Formula	Space group	Functional	Result
SrCl2·6H2O	P321	r²SCAN+rVV10	⟨q<sub>Bader</sub>⟩(Sr) 1.71 e; ⟨q<sub>Bader</sub>⟩(O) -1.25 e; ⟨q<sub>Bader</sub>⟩(H) 0.61 e; ⟨q<sub>Bader</sub>⟩(Cl) -0.75 e
MnIn2TeO8	Cmmm	r²SCAN+U	⟨q<sub>Bader</sub>⟩(Mn) 2.05 e; ⟨q<sub>Bader</sub>⟩(In) 2.04 e; ⟨q<sub>Bader</sub>⟩(Te) 3.43 e; ⟨q<sub>Bader</sub>⟩(O) -1.20 e
C<sub>4</sub>H<sub>7</sub>BF<sub>2</sub>N<sub>2</sub>O<sub>2</sub>	P2<sub>1</sub>/c	r²SCAN+rVV10	⟨q<sub>Bader</sub>⟩(C) 0.67 e; ⟨q<sub>Bader</sub>⟩(H) 0.09 e; ⟨q<sub>Bader</sub>⟩(B) 2.48 e; ⟨q<sub>Bader</sub>⟩(O) -1.12 e; ⟨q<sub>Bader</sub>⟩(N) -0.91 e; ⟨q<sub>Bader</sub>⟩(F) -0.86 e
hexagonal Co2Ge	P63/mmc	r2SCAN	⟨q<sub>Bader</sub>⟩(Co) -0.02 e; ⟨q<sub>Bader</sub>⟩(Ge) 0.04 e
Bi<sub>3</sub>Au<sub>2</sub>	P2<sub>1</sub>/m	r²SCAN+rVV10	⟨q<sub>Bader</sub>⟩(Au) -0.64 e; ⟨q<sub>Bader</sub>⟩(Bi) 0.43 e
In<sub>2</sub>Zn<sub>2</sub>Ba<sub>3</sub>	C2/m	r2SCAN	⟨q<sub>Bader</sub>⟩(Ba) 1.14 e; ⟨q<sub>Bader</sub>⟩(Zn) -0.63 e; ⟨q<sub>Bader</sub>⟩(In) -1.08 e
ScPt3Ge2	C2/m	r2SCAN	⟨q<sub>Bader</sub>⟩(Sc) 1.71 e; ⟨q<sub>Bader</sub>⟩(Pt) -0.85 e; ⟨q<sub>Bader</sub>⟩(Ge) 0.41 e
Fe2Rh5Ge	Pbam	r2SCAN	⟨q<sub>Bader</sub>⟩(Fe) 0.78 e; ⟨q<sub>Bader</sub>⟩(Rh) -0.41 e; ⟨q<sub>Bader</sub>⟩(Ge) 0.47 e
C-type ytterbium pyrosilicate	-	r2SCAN	⟨q<sub>Bader</sub>⟩(Yb) 2.24 e; ⟨q<sub>Bader</sub>⟩(Si) 3.33 e; ⟨q<sub>Bader</sub>⟩(O) -1.59 e
AgLa<sub>3</sub>O	Cmcm	r²SCAN+rVV10	⟨q<sub>Bader</sub>⟩(La) 1.01 e; ⟨q<sub>Bader</sub>⟩(Ag) -1.59 e; ⟨q<sub>Bader</sub>⟩(O) -1.45 e
BaAuSn2	C2/c	r2SCAN	⟨q<sub>Bader</sub>⟩(Ba) 1.27 e; ⟨q<sub>Bader</sub>⟩(Au) -1.03 e; ⟨q<sub>Bader</sub>⟩(Sn) -0.12 e
Cs<sub>2</sub>Al<sub>2</sub>O<sub>9</sub>P<sub>2</sub>	P-1	r2SCAN	⟨q<sub>Bader</sub>⟩(Cs) 0.91 e; ⟨q<sub>Bader</sub>⟩(Al) 2.59 e; ⟨q<sub>Bader</sub>⟩(P) 3.89 e; ⟨q<sub>Bader</sub>⟩(O) -1.64 e